Calculated properties

Calculations on the (Li_Mg–V_O) defect complex in MgO (charge -1, atom: Li with 5 O at 2.08 to 2.17 Å, part of the defect) with r²SCAN ΔSCF (remark: such values missed their lab check, which had only other elements) yield a Li 1s core-level binding energy shift relative to substitutional Li on the Mg site in charge state -1 of -0.35 eV, a Li 1s BE shift due to initial-state effects, relative to the Li-on-Mg defect at q = -1 of 0.00 eV and a core-hole screening contribution to the Li 1s binding-energy shift with respect to substitutional Li_Mg with charge -1 of -0.35 eV. With PBEsol ΔSCF on r²SCAN geometries, we obtain for the (In_Zn–Li_Zn) defect complex in ZnSe (charge 0, atom: Li with 4 Se at 2.45 to 2.49 Å, part of the defect) (remark: such values missed their lab check, which had only other elements) a Li 1s core-level binding energy shift relative to substitutional Li on the Zn site in charge state -1 of 0.35 eV. With r²SCAN ΔSCF, we obtain for the (F_O–Li_Ga) defect complex in monoclinic Ga₂O₃ (charge -1, on the O site with 3 Ga at 1.84 to 1.94 Å and the Ga site with 4 O at 1.84 to 1.87 Å, atom: Li with 3 O at 1.84 to 1.90 Å and 1 F at 1.98 Å, part of the defect) (remark: such values missed their lab check, which had only other elements) a Li 1s core-level binding energy shift relative to substitutional Li on the Ga site in charge state -2 of 0.04 eV, a Li 1s BE shift due to initial-state effects, relative to the Li-on-Ga defect at q = -2 of 0.09 eV and a core-hole screening contribution to the Li 1s binding-energy shift with respect to substitutional Li_Ga with charge -2 of -0.05 eV.